At the DD-PBE0 on HSE06 geometries level, the Mg_Ga–C_O center in beta-gallium oxide in C2/m, #12 (charge +2, spin 1/2, on the O site with 3 Ga at a mean 1.91 Å and the Ga site with 6 O at a mean 2.00 Å, about C1 symmetry, nucleus: Ga with 4 O at 1.79 to 1.94 Å, 2.67 Å from the atom with the most spin) (remark: the isotropic part lacks core polarization) shows an isotropic hf interaction constant a of ⁶⁹Ga of 76.5 MHz and a Ga-69 dipolar hyperfine constant A_dip (A∥ = A_iso + 2A_dip) of 4.64 MHz.
At the HSE level, Re_Ga in gallium nitride (charge +2, spin 1, about C3v symmetry, nucleus: Ga with 4 N at 1.92 to 2.02 Å, 3.25 Å from the atom with the most spin, mean of 6 alike) (remark: the isotropic part lacks core polarization) shows an isotropic hf interaction constant a of ⁶⁹Ga of 36.7 MHz and a Ga-69 dipolar hyperfine constant A_dip (A∥ = A_iso + 2A_dip) of 3.30 MHz.
According to r²SCAN on HSE06 geometries, Ga on As's site next to Te on As's site in zinc-blende GaAs in F-43m (charge 0, spin 1/2, about Cs symmetry, nucleus: Ga with 4 Ga at 2.38 to 2.56 Å, part of the defect and with the most spin) (remark: the isotropic part lacks core polarization; in a test radical the isotropic part was over 25% off the all-electron value) has an isotropic hf interaction constant a of ⁶⁹Ga of -79.8 MHz and a Ga-69 dipolar hyperfine constant A_dip (A∥ = A_iso + 2A_dip) of 74.2 MHz.